Computed values

formula  symmetry  theory  remark  highest zone-center phonon frequency [cm-1]
orthorhombic Al3PAs2  Imm2  GFN1-xTB (tight binding)  without LO-TO splitting  404